gas-phase protolysis NbCp(CO)4 + HCl → NbCl(CO)4 + CpH | transition-state theory with Eckart tunneling on PW6B95-D3(BJ)//ωB97X-D3(BJ) (remark: the same calculation in ωB97M-V missed its lab check on rates; a lower saddle may exist) | log10 of the rate constant in cm³ molecule⁻¹ s⁻¹ (100 °C, high-pressure limit): -33.8 | log10 of the rate constant in cm³ molecule⁻¹ s⁻¹ (200 °C, high-pressure limit): -29.5 | log10 of the rate constant in cm³ molecule⁻¹ s⁻¹ (300 °C, high-pressure limit): -26.6 | log10 of the rate constant in cm³ molecule⁻¹ s⁻¹ (400 °C, high-pressure limit): -24.6
step 1,3-cyclohexadiene* → cyclo[CH2CHCHCHCHCH]* + H* on Rh(111) bearing a precoverage of 7.9 CO per nm², 1.01 nm² cell, chd: 1,3-cyclohexadiene | rev-vdW-DF2 (remark: not checked against measurements) | reaction energy (each species adsorbed separately): -0.27 eV
reaction Ni(CH2CHCH)* → Ni* + CH2CHCH* on Al-terminated NiAl(100) | rev-vdW-DF2 (remark: this method missed its lab check) | activation barrier from the adsorbed reactant: 0.45 eV
amorphous 4:1:1 indium-gallium-zinc oxide, O atom (bonded to 1 In, 1 Ga and 2 Zn; 3.35 Å from the defect) at interstitial H (charge -1; as H on metal; nearest metals Zn at 1.8 Å, In at 1.8 Å, Zn at 3.2 Å, Ga at 3.4 Å and Ga at 3.7 Å) | r²SCAN (remark: not checked against measurements; a learned potential made the glass; usually not the lowest form at this charge; includes a lasting rearrangement of the glass; without the cell's charged background, about 0.2 eV higher per unit of positive charge; with the core hole its sign may differ) | initial-state O 1s binding-energy shift (relative to its element's mean in the defect-free film): -0.14 eV | initial-state O 1s binding-energy shift (relative to the same atom without the defect): -0.06 eV
Ga7AlAs8 (space group F-43m), interstitial Ru, an ordered alloy, with the pure elements as reservoirs | rev-vdW-DF2 with HSE06 band edges (remark: a lower state may be missing; not checked against measurements) | formation energy with Fermi level in mid gap: 2.94 eV | most stable charge with Fermi level in mid gap: 1 e
amorphous In-Ga oxide (In:Ga = 1:1), O atom (bonded to 2 In and 1 Ga; 1.90 Å from the defect) at interstitial H (charge -1; as a hydroxyl; nearest metals Ga at 2.4 Å, In at 2.5 Å, In at 2.6 Å, Ga at 3.1 Å and In at 3.2 Å) | HSE06 on r2SCAN geometries (remark: such values missed their lab check; a learned potential made the glass; metals trap two of the electrons, and in HSE06 such forms are almost never as stable as charge +1; includes a lasting rearrangement of the glass; the sign means little, as η is near 1) | quadrupole coupling C_Q of ¹⁷O: 3.84 MHz
nickel monosilicide (space group Pnma), interstitial O (O_i) diffusion, in the fastest direction, along [010] | r2SCAN+rVV10 + harmonic transition-state theory on rescaled r2SCAN geometries and vibrations (remark: not checked against measurements) | log10 of the diffusivity in m²/s (100 °C): -13.4 | log10 of the diffusivity in m²/s (400 °C): -10.4 | log10 of the diffusivity in m²/s (800 °C): -9.1 | activation energy of diffusion (Arrhenius slope at 400 °C): 0.48 eV | log10 of the diffusion prefactor D0 in m²/s (400 °C): -6.8
(000-1) face of 4H-SiC with one H on each top C atom, after adsorbing 2.0 O atoms per nm², removal of one surface atom as SiO(g), 0.98 nm² cell | r2SCAN+rVV10 (remark: not checked against measurements; a rebuilt layer, which a real surface needn't reach; an upper bound; on the hexagonally stacked one of this polytype's two terraces) | removal energy (at the easiest site found, with any ligands taken from the surface): 4.98 eV
m-hafnium oxide, S dopant on an O site neighboring an Y dopant on a Hf site, charge 0, spin 1/2, on the O site with 3 Hf at a mean 2.08 Å, about C1 symmetry, nucleus: Hf with 7 O at 2.06 to 2.27 Å and 1 S at 2.76 Å, 2.76 Å from the atom with the most spin | HSE06 (remark: this charge is never the stable one; the isotropic part lacks core polarization) | principal ¹⁷⁷Hf hyperfine value (smallest in size): -9.90 MHz | principal ¹⁷⁷Hf hyperfine value (middle in size): -10.6 MHz | principal ¹⁷⁷Hf hyperfine value (largest in size): -11.1 MHz
amorphous gallium-zinc oxide (5:1 Ga:Zn), 11 O atoms (those within 4 Å of the defect) at interstitial H (charge -1; as H on metal; nearest metals Ga at 1.6 Å, Ga at 2.6 Å, Ga at 2.7 Å, Ga at 2.8 Å and Zn at 2.9 Å) | r²SCAN (remark: not checked against measurements; a learned potential made the glass; usually not the lowest form at this charge; without the cell's charged background, about 0.2 eV higher per unit of positive charge) | mean initial-state O 1s binding-energy shift (relative to the same atoms without the defect): 0.19 eV
Ta3N5 in the amorphous state, reaction Ta-N + HCl → Ta-Cl + H-N of one molecule with one Ta-N bond, lowest found in a search over such bonds | r2SCAN+rVV10 (remark: this method missed its lab check on reaction energies; a learned potential made the glass; the search is unsure in glasses with a metal; the attacked bond doesn't fully break) | reaction energy (from the free gas and the empty glass, negative if favourable): -1.15 eV
zinc oxide, P dopant on an O site, net spin 0 μB at charge +1 and 1 μB at charge 0 | HSE06 (remark: one charge is never the lowest (negative U)) | transition level above valence band (+1/0): 1.26 eV | transition level below conduction band (+1/0): 1.29 eV
tantalum (space group Im-3m), substitutional La | r²SCAN | Bader charge of La: 0.14 e | magnetic moment of La: 0 μB | relaxation volume: 8.1 Å³ | shortest La-Ta distance: 2.95 Å
corundum-type gallium oxide, Ni dopant on a Ga site, charge -1, 2 unpaired electrons, no free-carrier scattering, 1e20 defects/cm³, averaged over directions | r2SCAN + T-matrix and Boltzmann transport (remark: this method missed its lab check on dopants that give free carriers; the defect's scattering is probably a little low; leaves out scattering by the defect's spin or reorientation) | lattice thermal conductivity at 300 K (free paths limited by boundaries to 20 nm): 5.88 W/(m K) | lattice thermal conductivity at 300 K (free paths limited by boundaries to 100 nm): 9.15 W/(m K) | lattice thermal conductivity at 300 K (free paths limited by boundaries to 1000 nm): 13.5 W/(m K)
amorphous indium-gallium oxide (1:5 In:Ga), O atom (neighbours Ga at 1.85 Å (which has 4 O), Ga at 1.89 Å (4 O), Ga at 1.89 Å (4 O)), defect-free, quenched sample 4, 1 eV broadening, energy scale calibrated to ZnO's measured peak | LAK with a full core hole on r2SCAN geometries (remark: such values missed their lab check; a learned potential made the glass) | onset of the O K-edge absorption (where the cross-section reaches 0.25 Mb): 532.97 eV | centroid of the O K-edge absorption (over 528 to 548 eV): 538.84 eV | peak energy of the O K-edge absorption (1st of 3 peaks): 534.6 eV | peak energy of the O K-edge absorption (2nd of 3 peaks): 540.2 eV | peak energy of the O K-edge absorption (3rd of 3 peaks): 545.9 eV
adsorbed SiH4 reacting with adsorbed I to give adsorbed SiH3 plus adsorbed HI on the Si-terminated (110) surface of Mo3Si precovered with 5.9 I per nm², 1.35 nm² cell | harmonic transition-state theory on optB88-vdW//rev-vdW-DF2 (remark: the same calculation in rev-vdW-DF2 missed its lab check on clean surfaces' barriers) | log10 of the forward rate constant in s⁻¹ (200 °C, per site at unit coverages): -1.7 | log10 of the forward rate constant in s⁻¹ (300 °C, per site at unit coverages): 0.3 | log10 of the forward rate constant in s⁻¹ (400 °C, per site at unit coverages): 1.8
ordered Hf0.5Zr0.5O2 (space group Pc), W dopant on a Hf site neighboring an Y dopant on a Zr site, polar orthorhombic phase, Hf and Zr in alternate (001) planes, charge -1, spin 1, about C1 symmetry, nucleus: O with 1 W at 2.10 Å, 2 Zr at 2.15 to 2.30 Å and 1 Hf at 2.22 Å, 2.1 Å from the atom with the most spin | HSE06 | principal ¹⁷O hyperfine value (smallest in size): 0.73 MHz | principal ¹⁷O hyperfine value (middle in size): -1.81 MHz | principal ¹⁷O hyperfine value (largest in size): 5.12 MHz | core-polarization part of the isotropic ¹⁷O hyperfine coupling: 1.23 MHz
HfO2 (polar orthorhombic, No. 29) doped with Mg and Nb on 6.25% and 12.5% of the cation sites respectively, stress-free, one quasi-random Hf26Nb4Mg2O64 cell, uniform polarization reversal with the polar and spacer layers swapping roles | HSE06 on r2SCAN+rVV10 geometries (remark: not checked against measurements; may be too low, as this method's own top may lie elsewhere) | switching barrier: 21.6 meV per formula unit
adsorbate-free W(110), surface W atom (bonded to 10 W, and to Cl and Ti of the adsorbate; 0.1 Å above the adsorbate-free surface's top heavy atom; one of 2 alike) beside the adsorbed product of the step TiCl3* → TiCl2* + Cl* (earlier: TiCl4 dissociates at its bond to Cl), coverage 0.88 per nm² | PBEsol ΔSCF on r2SCAN+rVV10 geometries (remark: its lab check passed, but had no case like this; the product may have lower forms) | core-level W 4f7/2 binding energy (from the Fermi level, calibrated to one measured line): 31.35 eV | core-level W 4f7/2 binding-energy shift (relative to the substrate's own line): -0.04 eV
gold (space group Fm-3m), interstitial H at the coherent twin boundary on (111) | RPBE on rescaled r2SCAN geometries (VASP) (remark: not checked against measurements) | segregation energy (on the lowest site in the fault, negative if bound): -0.025 eV
amorphous 2:1:1 indium-gallium-zinc oxide, O atom (bonded to 2 In and 1 Zn; 3.85 Å from the defect) at an O vacancy with one H 2.3 Å away (charge -1; as H on metal; the missing O was bonded to 1 In and 2 Ga; the metals nearest to the vacant site are Ga at 1.7 Å, In at 1.7 Å, Ga at 2.2 Å, Zn at 3.2 Å and In at 3.2 Å) | HSE06 on r2SCAN geometries (remark: such values missed their lab check; a learned potential made the glass; it may ionize in a larger cell; metals trap two of the electrons, and in HSE06 such forms are almost never as stable as charge +1) | quadrupole coupling C_Q of ¹⁷O: 4.89 MHz
Ir(111) covered by a quarter monolayer of fcc-hollow O in a (2×2) structure, band of the Ir-H stretch of IrH bonded to 9 Ir (one mode per cell) at the reacting site after the step Pt(MeCp)Me3 → C9H15Pt* + H* (Pt(MeCp)Me3 dissociates at a C-H bond of the ring's methyl), 1.0 nm² cell | r2SCAN+rVV10 (remark: such values missed their lab check in r2SCAN+rVV10; the product may have lower forms) | harmonic wavenumber: 2188 cm-1 | anharmonic wavenumber (Morse estimate): 2104 cm-1 | harmonic wavenumber with D in place of H: 1551 cm-1
TaN (space group P-6m2), Os on N's site | optB86b-vdW on r2SCAN geometries (remark: not checked against measurements; may not be converged with the cell's size) | solution energy (against bulk Os and N2): 11.95 eV
V_O near the interface of m-ZrO2 (001) over amorphous SiO2, 4.6 Å into the amorphous SiO2 from interface 2, at a site bonded to 2 Si, Fermi level at the VBM of monoclinic ZrO2, against O2 molecules | r²SCAN (remark: one site in one model; not converged with the cell's size; not checked against measurements) | formation energy (charge +2): 2.77 eV